First-principles data

defect chalcopyrite ZnGa2Se4 by Boltzmann equation in r2SCAN → share of the lattice thermal conductivity that is tunnelling between modes at 300 K by the Boltzmann equation in r2SCAN 0.66 %, ratio of the best direction's lattice thermal conductivity to the worst's at 300 K by the Boltzmann equation in r2SCAN 1.38, lattice thermal conductivity in its worst direction at 300 K by the Boltzmann equation in r2SCAN 7.80 W/(m K), mean width of the phonons, as a share of their frequency, at 300 K by the Boltzmann equation in r2SCAN 0.69 %, mean lattice thermal conductivity at 300 K by the Boltzmann equation in r2SCAN 8.80 W/(m K), mean lattice thermal conductivity in r2SCAN at 300 K in grains of 20 nm 2 W/(m K)
BeAl2SiN4 in I-42m, (102) facet by DFT-r2SCAN → surface energy 2.59 J/m²
CuAlSeS in I2_12_12_1 by HSE06, on the structure from r2SCAN+rVV10 → electronic permittivity in HSE06 5.93
Y3ThBi4 in Cmmm by r2SCAN+rVV10 → net moment 0.00 μB per atom
CsK(ClO4)2 in P2_1/m by DFT-r2SCAN → energy of formation -0.74 eV per atom
Ag2MnGeS4 in I-4 by DFT-r2SCAN → net moment 0.00 μB per atom
Sr2Hf3O8 in C2/m, gap: own, wavelength: 589, thickness: 500 by DFT-r2SCAN → calculated height of the onset of absorption above the band gap 0.30 eV, calculated Kane energy of the transition across the least direct gap 0.04 eV, refractive index at 589 nm 1.97, birefringence at 589 nm 0.091
Ca5Bi6O8Cl12 in Immm, (001) facet by DFT-r2SCAN → surface energy 0.37 J/m²
CaCu6Ge2 in R-3m, (10-17) facet by DFT-r2SCAN → work function 4.03 eV
AgMg2GaS4 in Pmn2_1 by r2SCAN+rVV10 → shear modulus 20 GPa, Young's modulus 54 GPa
Si2Se in Cmcm by DFT-r2SCAN → energy of formation -0.20 eV per atom
LuYO2(O2) in Cm by DFT-HSE06 → electronic permittivity 3.65, lowest optical vibration at Γ 123 cm⁻¹, highest vibration at Γ, with the longitudinal shift 995 cm⁻¹
Mg2Rh4GaGe in P4/mmm by r2SCAN, from the optical spectrum → plasma energy of the free electrons 4.61 eV
Nb3Mo in Fm-3m by DFT-r2SCAN → spread of the superconducting gap over the Fermi surface in r2SCAN, with any correction for spin-orbit coupling 32 %, London penetration depth without defects in r2SCAN, with any correction for spin-orbit coupling 31 nm, coherence length without defects in r2SCAN, with any correction for spin-orbit coupling 76 nm, product of λ and the phonons' mean square energy in r2SCAN, with any correction for spin-orbit coupling 279 meV², logarithmic mean energy of the phonons that couple in r2SCAN, with any correction for spin-orbit coupling 14.0 meV
PdIrO4 in P2/m, (10-1) facet by DFT-r2SCAN → surface energy 0.96 J/m²
MnOs in Pm-3m, (100) facet by DFT-r2SCAN → surface energy 2.87 J/m²